First-principles data

r²SCAN+U shifted to the HSE06 gap run on Sr2PbNiO5 [No. 36] finished: theoretical onset energy in excess of the band gap Eg = 0.24 eV, E_onset (direct absorption, α = 10/μm) = 3.34 eV, α at 589 nm (direct transitions only) = 1.3 per μm, ideal solar conversion efficiency of a 0.5 micron thick PV cell without phonon-assisted absorption = 22.3 %
r²SCAN shifted to the HSE06 gap run on Mg2TaPd3Sb3 [No. 9] finished: theoretical onset energy in excess of the band gap Eg = 0.34 eV, E_onset (direct absorption, α = 10/μm) = 1.06 eV, α at 589 nm (direct transitions only) = 44 per μm, ideal solar conversion efficiency of a 0.5 micron thick PV cell without phonon-assisted absorption = 15.6 %
r²SCAN+U+rVV10 shifted to the HSE06 gap run on V2O2(OH)3 [No. 8] finished: theoretical onset energy in excess of the band gap Eg = 0.17 eV, E_onset (direct absorption, α = 10/μm) = 2.86 eV, α at 589 nm (direct transitions only) = 0.00 per μm, ideal solar conversion efficiency of a 0.5 micron thick PV cell without phonon-assisted absorption = 7.8 %
r²SCAN shifted to the HSE06 gap run on Ba2SrCu2HgO6 [No. 123] finished: theoretical onset energy in excess of the band gap Eg = 0.96 eV, E_onset (direct absorption, α = 10/μm) = 2.63 eV, α at 589 nm (direct transitions only) = 0.00 per μm, ideal solar conversion efficiency of a 0.5 micron thick PV cell without phonon-assisted absorption = 6.0 %
r²SCAN+rVV10 shifted to the HSE06 gap run on arsenic pentachloride [No. 59] finished: theoretical onset energy in excess of the band gap Eg = 0.39 eV, E_onset (direct absorption, α = 10/μm) = 3.51 eV, α at 589 nm (direct transitions only) = 0.00 per μm, ideal solar conversion efficiency of a 0.5 micron thick PV cell without phonon-assisted absorption = 4.4 %
r²SCAN shifted to the HSE06 gap run on CoGaV3Se8 [No. 160] finished: theoretical onset energy in excess of the band gap Eg = 0.10 eV, E_onset (direct absorption, α = 10/μm) = 1.76 eV, α at 589 nm (direct transitions only) = 31 per μm, ideal solar conversion efficiency of a 0.5 micron thick PV cell without phonon-assisted absorption = 30.0 %
r²SCAN shifted to the HSE06 gap+SOC run on Cs3ScBi2 [No. 72] finished: theoretical onset energy in excess of the band gap Eg = 0.45 eV, E_onset (direct absorption, α = 10/μm) = 1.62 eV, α at 589 nm (direct transitions only) = 21 per μm, ideal solar conversion efficiency of a 0.5 micron thick PV cell without phonon-assisted absorption = 17.6 %
r²SCAN+U shifted to the HSE06 gap run on Fe4O5F3 [No. 7] finished: theoretical onset energy in excess of the band gap Eg = 0.01 eV, E_onset (direct absorption, α = 10/μm) = 2.15 eV, α at 589 nm (direct transitions only) = 0.00 per μm, ideal solar conversion efficiency of a 0.5 micron thick PV cell without phonon-assisted absorption = 20.4 %
r²SCAN shifted to the HSE06 gap run on Cu2TeS3 [No. 9] finished: theoretical onset energy in excess of the band gap Eg = 0.37 eV, E_onset (direct absorption, α = 10/μm) = 2.07 eV, α at 589 nm (direct transitions only) = 12 per μm, ideal solar conversion efficiency of a 0.5 micron thick PV cell without phonon-assisted absorption = 18.9 %
r²SCAN+rVV10 shifted to the HSE06 gap run on lead telluride [No. 194] finished: theoretical onset energy in excess of the band gap Eg = 0.99 eV, E_onset (direct absorption, α = 10/μm) = 1.88 eV, α at 589 nm (direct transitions only) = 62 per μm, ideal solar conversion efficiency of a 0.5 micron thick PV cell without phonon-assisted absorption = 6.2 %
r²SCAN+rVV10 shifted to the HSE06 gap run on C20H10N4O4 [No. 64] finished: theoretical onset energy in excess of the band gap Eg = 0.90 eV, E_onset (direct absorption, α = 10/μm) = 4.54 eV, α at 589 nm (direct transitions only) = 0.00 per μm, ideal solar conversion efficiency of a 0.5 micron thick PV cell without phonon-assisted absorption = 2.8 %
r²SCAN shifted to the HSE06 gap run on BaCu2O3 [No. 65] finished: theoretical onset energy in excess of the band gap Eg = 0.54 eV, E_onset (direct absorption, α = 10/μm) = 3.45 eV, α at 589 nm (direct transitions only) = 0.00 per μm, ideal solar conversion efficiency of a 0.5 micron thick PV cell without phonon-assisted absorption = 1.3 %
r²SCAN shifted to the HSE06 gap run on BiSc2NbO8 [Cmmm] finished: theoretical onset energy in excess of the band gap Eg = 0.64 eV, E_onset (direct absorption, α = 10/μm) = 3.89 eV, α at 589 nm (direct transitions only) = 0.064 per μm, ideal solar conversion efficiency of a 0.5 micron thick PV cell without phonon-assisted absorption = 10.0 %
r²SCAN+U shifted to the HSE06 gap run on Ba3HfV2O9 [No. 5] finished: theoretical onset energy in excess of the band gap Eg = 0.38 eV, E_onset (direct absorption, α = 10/μm) = 3.01 eV, α at 589 nm (direct transitions only) = 0.00 per μm, ideal solar conversion efficiency of a 0.5 micron thick PV cell without phonon-assisted absorption = 4.0 %
r²SCAN shifted to the HSE06 gap run on Y3ScC2Se2 [No. 156] finished: theoretical onset energy in excess of the band gap Eg = 0.65 eV, E_onset (direct absorption, α = 10/μm) = 1.32 eV, α at 589 nm (direct transitions only) = 19 per μm, ideal solar conversion efficiency of a 0.5 micron thick PV cell without phonon-assisted absorption = 6.9 %
r²SCAN+rVV10 shifted to the HSE06 gap run on OsBr2Cl6 [No. 14] finished: theoretical onset energy in excess of the band gap Eg = 0.23 eV, E_onset (direct absorption, α = 10/μm) = 2.06 eV, α at 589 nm (direct transitions only) = 12 per μm, ideal solar conversion efficiency of a 0.5 micron thick PV cell without phonon-assisted absorption = 25.1 %